[PBEsol ΔSCF on r²SCAN geometries] anatase titanium dioxide (space group I41/amd, #141), substitutional Al impurity at the Ti site complexed with a substitutional Y impurity at the Ti site (Al_Ti–Y_Ti), charge 0, atom: Y with 6 O at 2.11 to 2.28 Å, part of the defect (remark: such values missed their lab check, which had only other elements): core-level Y 3d binding-energy shift (relative to Y on Ti's site at charge -1) = 0.72 eV
[r²SCAN ΔSCF] AlN (aluminum nitride), substitutional Li impurity at the Al site complexed with a substitutional Y impurity at the Al site (Li_Al–Y_Al), charge -2, atom: Y with 5 N at 2.08 to 2.74 Å, part of the defect (remark: such values missed their lab check, which had only other elements): core-level Y 3d binding-energy shift (relative to Y on Al's site at charge 0) = -1.29 eV, initial-state part of the Y 3d shift (relative to Y on Al's site at charge 0) = -1.27 eV, final-state (screening) part of the Y 3d shift (relative to Y on Al's site at charge 0) = -0.02 eV